First-principles data

When cubic HgY in Pm-3m, no. 221 is calculated with DFT-LDA, the second-order elastic constant C44 is 39.39 GPa, the ν (Hill average) is 0.354, the aggregate compressional wave velocity V_P is 3.394 km/s, the transverse sound velocity v_t of the polycrystalline aggregate is 1.615 km/s and the elastic-constant Debye temperature T_D is 188.0 K.
We ran PET-MAD-S 1.6+D3(BJ) (machine-learned potential) on tetragonal ordered Rb0.5Na0.5MgP in P4mm, no. 99 and found that its second-order elastic constant C44 is 12.14 GPa, its ν (Hill average) is 0.217, its aggregate compressional wave velocity V_P is 4.566 km/s, its transverse sound velocity v_t of the polycrystalline aggregate is 2.744 km/s and its elastic-constant Debye temperature T_D is 311.9 K.
We ran GGA-PBEsol on tetragonal CuSbN2 in I-42d, no. 122 and found that its second-order elastic constant C44 is 56.55 GPa, its ν (Hill average) is 0.368, its aggregate compressional wave velocity V_P is 5.441 km/s, its transverse sound velocity v_t of the polycrystalline aggregate is 2.487 km/s and its elastic-constant Debye temperature T_D is 353.3 K.
We ran PET-MAD-S 1.6 (machine-learned potential) on tetragonal YScCdAg in P4mm, no. 99 and found that its second-order elastic constant C44 is 40.12 GPa, its ν (Hill average) is 0.300, its aggregate compressional wave velocity V_P is 4.105 km/s, its transverse sound velocity v_t of the polycrystalline aggregate is 2.195 km/s and its elastic-constant Debye temperature T_D is 257.2 K.
When rhombohedral Lu2YBiO6 in R3, no. 146 is calculated with MACE-MPA-0+D3(BJ) (machine-learned potential), the second-order elastic constant C44 is 65.17 GPa, the ν (Hill average) is 0.309, the aggregate compressional wave velocity V_P is 5.088 km/s, the transverse sound velocity v_t of the polycrystalline aggregate is 2.675 km/s and the elastic-constant Debye temperature T_D is 365.9 K.
We ran PET-OMat-S (machine-learned potential) on tetragonal WRu2Ge in P4/mmm, no. 123 and found that its second-order elastic constant C44 is 86.44 GPa, its ν (Hill average) is 0.336, its aggregate compressional wave velocity V_P is 5.292 km/s, its transverse sound velocity v_t of the polycrystalline aggregate is 2.629 km/s and its elastic-constant Debye temperature T_D is 361.1 K.
We ran GGA-PBEsol on cubic Mo3Co in Pm-3n, no. 223 and found that its second-order elastic constant C44 is 92.12 GPa, its largest local magnetic moment (spin contribution) is 0.976 μB, its ν (Hill average) is 0.305, its aggregate compressional wave velocity V_P is 6.495 km/s, its transverse sound velocity v_t of the polycrystalline aggregate is 3.438 km/s and its elastic-constant Debye temperature T_D is 473.4 K.
We ran MACE-MPA-0 (machine-learned potential) on tetragonal Mg2PtPd in P4/mmm, no. 123 (remark: doubtful: it relaxed to a cell whose proportions differ from the given one's by over 8%) and found that its second-order elastic constant C44 is 65.63 GPa, its ν (Hill average) is 0.380, its aggregate compressional wave velocity V_P is 3.845 km/s, its transverse sound velocity v_t of the polycrystalline aggregate is 1.694 km/s and its elastic-constant Debye temperature T_D is 226.3 K.
We ran MACE-MPA-0 (machine-learned potential) on trigonal TaV3Ga2C2 in P3m1, no. 156 and found that its second-order elastic constant C44 is 120.6 GPa, its ν (Hill average) is 0.268, its aggregate compressional wave velocity V_P is 6.295 km/s, its transverse sound velocity v_t of the polycrystalline aggregate is 3.546 km/s and its elastic-constant Debye temperature T_D is 504.7 K.
We ran PET-MAD-S 1.6 (machine-learned potential) on hexagonal ordered Zr2BSn0.5Ge0.5 in P-6m2, no. 187 and found that its second-order elastic constant C44 is 82.36 GPa, its ν (Hill average) is 0.229, its aggregate compressional wave velocity V_P is 5.494 km/s, its transverse sound velocity v_t of the polycrystalline aggregate is 3.256 km/s and its elastic-constant Debye temperature T_D is 404.9 K.
We ran PET-OMat-S (machine-learned potential) on tetragonal HfMoNi2Ge4 in P4mm, no. 99 and found that its second-order elastic constant C44 is 82.85 GPa, its ν (Hill average) is 0.312, its aggregate compressional wave velocity V_P is 4.851 km/s, its transverse sound velocity v_t of the polycrystalline aggregate is 2.535 km/s and its elastic-constant Debye temperature T_D is 340.7 K.
When rhombohedral CdIn4Sb4S in R3m, no. 160 is calculated with PET-OMat-S (machine-learned potential), the second-order elastic constant C44 is 13.72 GPa, the ν (Hill average) is 0.323, the aggregate compressional wave velocity V_P is 3.394 km/s, the transverse sound velocity v_t of the polycrystalline aggregate is 1.736 km/s and the elastic-constant Debye temperature T_D is 177.5 K.
When hexagonal Ag3In in P-6m2, no. 187 is calculated with PET-OMAD-S (machine-learned potential), the second-order elastic constant C44 is 33.82 GPa, the ν (Hill average) is 0.358, the aggregate compressional wave velocity V_P is 3.557 km/s, the transverse sound velocity v_t of the polycrystalline aggregate is 1.674 km/s and the elastic-constant Debye temperature T_D is 213.4 K.
When tetragonal Zr3Ti2Zn in P4/mmm, no. 123 is calculated with PET-OMAD-S (machine-learned potential), the second-order elastic constant C44 is 51.60 GPa, the ν (Hill average) is 0.366, the aggregate compressional wave velocity V_P is 4.520 km/s, the transverse sound velocity v_t of the polycrystalline aggregate is 2.075 km/s and the elastic-constant Debye temperature T_D is 260.5 K.
We ran PET-OMAD-S (machine-learned potential) on trigonal Ti4V2CN5 in P3m1, no. 156 and found that its second-order elastic constant C44 is 105.3 GPa, its ν (Hill average) is 0.266, its aggregate compressional wave velocity V_P is 9.033 km/s, its transverse sound velocity v_t of the polycrystalline aggregate is 5.101 km/s and its elastic-constant Debye temperature T_D is 811.5 K.
We ran SevenNet-l3i5 (machine-learned potential) on tetragonal ordered In0.25Ga0.5Al0.25Sb in P-42m, no. 111 and found that its second-order elastic constant C44 is 20.48 GPa, its ν (Hill average) is 0.293, its empirical-model Hv is 2.514 GPa, its aggregate compressional wave velocity V_P is 3.349 km/s, its transverse sound velocity v_t of the polycrystalline aggregate is 1.813 km/s and its elastic-constant Debye temperature T_D is 190.7 K.
We ran GGA-PBEsol on CsNa2P in R3m and found that its second-order elastic constant C44 is 2.42 GPa and its ν (Hill average) is 0.284.
We ran GGA-PBEsol on rhombohedral ordered In0.8Ga0.2P0.2As0.8 in R3m, no. 160 and found that its second-order elastic constant C44 is 25.67 GPa, its ν (Hill average) is 0.290, its empirical-model Hv is 4.390 GPa, its aggregate compressional wave velocity V_P is 4.271 km/s, its transverse sound velocity v_t of the polycrystalline aggregate is 2.323 km/s and its elastic-constant Debye temperature T_D is 258.8 K.
We ran PET-OMAD-S (machine-learned potential) on hexagonal CaLuS2 in P6_3/mmc, no. 194 and found that its second-order elastic constant C44 is 47.15 GPa, its ν (Hill average) is 0.287, its aggregate compressional wave velocity V_P is 4.534 km/s, its transverse sound velocity v_t of the polycrystalline aggregate is 2.476 km/s and its elastic-constant Debye temperature T_D is 300.8 K.
We ran SevenNet-l3i5 (machine-learned potential) on rhombohedral SrRuPb2O6 in R-3, no. 148 and found that its second-order elastic constant C44 is 33.38 GPa, its ν (Hill average) is 0.335, its aggregate compressional wave velocity V_P is 4.054 km/s, its transverse sound velocity v_t of the polycrystalline aggregate is 2.018 km/s and its elastic-constant Debye temperature T_D is 270.2 K.
We ran PET-OMat-S (machine-learned potential) on Ta3NbRh4 in I4/mmm and found that its second-order elastic constant C44 is 98.93 GPa, its ν (Hill average) is 0.360, its aggregate compressional wave velocity V_P is 4.806 km/s, its transverse sound velocity v_t of the polycrystalline aggregate is 2.249 km/s and its elastic-constant Debye temperature T_D is 299.5 K.
When TaAu2Al in P63/mmc is calculated with EAM (force field) (remark: doubtful: it relaxed to a cell whose proportions differ from the given one's by over 8%), the second-order elastic constant C44 is 13.16 GPa, the ν (Hill average) is 0.405, the aggregate compressional wave velocity V_P is 3.203 km/s, the transverse sound velocity v_t of the polycrystalline aggregate is 1.279 km/s and the elastic-constant Debye temperature T_D is 161.8 K.
When tetragonal BeInAlS4 in I-4, no. 82 is calculated with MACE-MPA-0 (machine-learned potential), the second-order elastic constant C44 is 37.57 GPa, the highest phonon frequency at q = 0 for the cell used in the calculation is 504.1 cm-1, the ν (Hill average) is 0.285, the aggregate compressional wave velocity V_P is 5.298 km/s, the transverse sound velocity v_t of the polycrystalline aggregate is 2.907 km/s and the elastic-constant Debye temperature T_D is 347.1 K.
We ran PET-OMAD-S (machine-learned potential) on tetragonal SrMgAl in P4/nmm, no. 129 and found that its second-order elastic constant C44 is 20.93 GPa, its ν (Hill average) is 0.269, its aggregate compressional wave velocity V_P is 4.461 km/s, its transverse sound velocity v_t of the polycrystalline aggregate is 2.507 km/s and its elastic-constant Debye temperature T_D is 271.9 K.
When tetragonal PtAu2Zn in P4/mmm, no. 123 is calculated with MACE-MPA-0 (machine-learned potential), the second-order elastic constant C44 is 56.43 GPa, the ν (Hill average) is 0.380, the aggregate compressional wave velocity V_P is 3.541 km/s, the transverse sound velocity v_t of the polycrystalline aggregate is 1.558 km/s and the elastic-constant Debye temperature T_D is 206.1 K.
We ran PET-OMat-S (machine-learned potential) on rhombohedral HgHfN2 in R-3m, no. 166 and found that its second-order elastic constant C44 is 7.14 GPa and its ν (Hill average) is 0.374.
We ran SevenNet-0 (machine-learned potential) on VIrNi in P63/mmc and found that its second-order elastic constant C44 is 36.21 GPa, its ν (Hill average) is 0.380, its aggregate compressional wave velocity V_P is 4.660 km/s, its transverse sound velocity v_t of the polycrystalline aggregate is 2.049 km/s and its elastic-constant Debye temperature T_D is 295.1 K.
When BeGeN2 in I-42d is calculated with PET-MAD-S 1.6 (machine-learned potential), the second-order elastic constant C44 is 208.1 GPa, the ν (Hill average) is 0.197, the aggregate compressional wave velocity V_P is 9.054 km/s, the transverse sound velocity v_t of the polycrystalline aggregate is 5.560 km/s and the elastic-constant Debye temperature T_D is 872.7 K.
We ran MACE-MPA-0 (machine-learned potential) on hexagonal Ti3RuAl3Sn2 in P-62m, no. 189 and found that its second-order elastic constant C44 is 57.84 GPa, its ν (Hill average) is 0.333, its aggregate compressional wave velocity V_P is 5.120 km/s, its transverse sound velocity v_t of the polycrystalline aggregate is 2.563 km/s and its elastic-constant Debye temperature T_D is 327.8 K.
We ran GGA-PBEsol on cubic HfTa2O7 in Pa-3, no. 205 and found that its second-order elastic constant C44 is 24.85 GPa, its ν (Hill average) is 0.278, its aggregate compressional wave velocity V_P is 4.126 km/s, its transverse sound velocity v_t of the polycrystalline aggregate is 2.288 km/s and its elastic-constant Debye temperature T_D is 281.8 K.
When trigonal PdNiAgIn2 in P3m1, no. 156 is calculated with MACE-MPA-0 (machine-learned potential), the second-order elastic constant C44 is 30.50 GPa, the ν (Hill average) is 0.331, the aggregate compressional wave velocity V_P is 3.828 km/s, the transverse sound velocity v_t of the polycrystalline aggregate is 1.922 km/s and the elastic-constant Debye temperature T_D is 241.5 K.
We ran SevenNet-0 (machine-learned potential) on trigonal Ba3Hf2TiO9 in P-3m1, no. 164 and found that its second-order elastic constant C44 is 95.65 GPa, its ν (Hill average) is 0.250, its aggregate compressional wave velocity V_P is 6.205 km/s, its transverse sound velocity v_t of the polycrystalline aggregate is 3.581 km/s and its elastic-constant Debye temperature T_D is 488.3 K.